An O atom (bonded to 2 In, 1 Ga and 1 Zn; 2.57 Å from the defect) at interstitial H (charge -1; as H on metal; nearest metals Zn at 1.6 Å, Ga at 1.8 Å, In at 3.0 Å, Zn at 3.5 Å and In at 3.5 Å) in amorphous In-Ga-Zn oxide (In:Ga:Zn = 2:1:2) was studied in HSE06 on r²SCAN geometries (remark: such values missed their lab check; a learned potential made the glass; usually not the lowest form at this charge; includes a lasting rearrangement of the glass), where its quadrupole coupling C_Q of ¹⁷O equals 2.78 MHz.
An O atom (bonded to 2 Ga and 2 Zn at 1.91 to 2.14 Å) in InGaZnO4 quenched into the amorphous state at 3 K ps⁻¹ (defect-free quenched configuration #7) was studied in r2SCAN (remark: such values missed their lab check; a learned potential made the glass), where its quadrupole coupling C_Q of ¹⁷O equals 3.31 MHz and its field-gradient asymmetry η equals 0.49.
An O atom (bonded to 2 In, 1 Ga and 1 Zn; 3.65 Å from the defect) at interstitial H (charge -1; as a hydroxyl; nearest metals Ga at 2.3 Å, Zn at 2.5 Å, Ga at 2.6 Å, In at 2.8 Å and In at 2.8 Å) in amorphous indium gallium zinc oxide with an atomic ratio of In:Ga:Zn = 3:2:1 was studied in HSE06 on r²SCAN geometries (remark: such values missed their lab check; a learned potential made the glass; metals trap two of the electrons, and in HSE06 such forms are almost never as stable as charge +1; includes a lasting rearrangement of the glass), where its quadrupole coupling C_Q of ¹⁷O equals 3.26 MHz.
An O atom (bonded to 1 In, 1 Ga and 1 Zn at 1.85 to 2.16 Å) in amorphous indium gallium zinc oxide with an atomic ratio of In:Ga:Zn = 2:1:1 (defect-free quenched configuration #2) was studied in r2SCAN (remark: such values missed their lab check; a learned potential made the glass), where its quadrupole coupling C_Q of ¹⁷O equals 4.99 MHz and its field-gradient asymmetry η equals 0.73.
An O atom (bonded to 1 Ga and 2 Zn at 1.83 to 2.13 Å) in amorphous In-Ga-Zn oxide (In:Ga:Zn = 1:3:6) (defect-free, quenched sample 2) was studied in r²SCAN with semicore states (remark: such values missed their lab check; a learned potential made the glass), where its quadrupole coupling C_Q of ¹⁷O equals 5.46 MHz.
Within r2SCAN, an O atom (bonded to 3 Ga; to 4 Ga without the defect; 3.02 Å from the defect) at interstitial H (charge -1; as a hydroxyl; nearest metals Ga at 2.6 Å, Ga at 2.6 Å, Ga at 2.8 Å, Ga at 2.8 Å and Ga at 2.9 Å) in amorphous Ga2O3 (remark: such values missed their lab check; a learned potential made the glass; metals trap two of the electrons, and in HSE06 such forms are almost never as stable as charge +1) is found to have a quadrupole coupling C_Q of ¹⁷O of -3.41 MHz and a field-gradient asymmetry η of 0.76.
Within HSE06 on r²SCAN geometries, an O atom (bonded to 2 In and 1 Ga at 1.80 to 2.09 Å) in non-crystalline In-Ga oxide of metal composition In:Ga = 1:2 (defect-free quenched configuration #2) (remark: such values missed their lab check; a learned potential made the glass; the sign means little, as η is near 1) is found to have a quadrupole coupling C_Q of ¹⁷O of -4.69 MHz.
An O atom (bonded to 4 In at 2.14 to 2.28 Å) in amorphous indium gallium zinc oxide with an atomic ratio of In:Ga:Zn = 10:1:1 (defect-free quenched configuration #4) was studied in r2SCAN (remark: such values missed their lab check; a learned potential made the glass), where its quadrupole coupling C_Q of ¹⁷O equals -2.30 MHz and its field-gradient asymmetry η equals 0.39.
Within LAK on r²SCAN geometries, an O atom (bonded to 2 Ga and 1 Zn at 1.81 to 2.02 Å) (the lower in coupling of 2 such) in amorphous indium gallium zinc oxide with an atomic ratio of In:Ga:Zn = 1:3:2 (defect-free quenched configuration #5) (remark: such values missed their lab check; a learned potential made the glass) is found to have a quadrupole coupling C_Q of ¹⁷O of 4.62 MHz.
Within HSE06 on r²SCAN geometries, an O atom (bonded to 1 In, 1 Ga and 2 Zn; 3.97 Å from the defect) at interstitial H (charge +1; as a hydroxyl; nearest metals Ga at 2.5 Å, Zn at 2.5 Å, Zn at 2.5 Å, Zn at 2.6 Å and Zn at 2.9 Å) in amorphous indium gallium zinc oxide with an atomic ratio of In:Ga:Zn = 1:1:4 (remark: such values missed their lab check; a learned potential made the glass) is found to have a quadrupole coupling C_Q of ¹⁷O of -2.54 MHz.
An O atom (bonded to 1 In and 3 Zn; 2.81 Å from the defect) at interstitial H (charge -1; as H on metal; nearest metals Zn at 1.7 Å, Zn at 1.8 Å, In at 2.7 Å, Zn at 2.7 Å and Zn at 2.9 Å) in non-crystalline In-Zn oxide of metal composition In:Zn = 1:3 was studied in HSE06 on r²SCAN geometries (remark: such values missed their lab check; a learned potential made the glass; usually not the lowest form at this charge), where its quadrupole coupling C_Q of ¹⁷O equals 1.71 MHz.
Within r2SCAN, an O atom (bonded to 3 In and 1 Ga; to 2 In and 1 Ga without the defect; 2.28 Å from the defect) at interstitial H (charge -1; as H on metal; nearest metals In at 1.8 Å, Ga at 1.9 Å, In at 2.8 Å, In at 3.0 Å and In at 3.2 Å) in amorphous indium gallium zinc oxide with an atomic ratio of In:Ga:Zn = 3:1:1 (remark: such values missed their lab check; a learned potential made the glass; usually not the lowest form at this charge) is found to have a quadrupole coupling C_Q of ¹⁷O of 4.03 MHz and a field-gradient asymmetry η of 0.33.